a Ge dangling bond (backed by three O) with added F near the interface of nitrided GeO2 on Ge(001), 5.1 Å into the amorphous GeO2 from interface 1 | HSE06 (remark: one site in one model; shallow levels aren't counted; a lower structure may be missing) | defect charge stable across the Ge bandgap: 0.00 e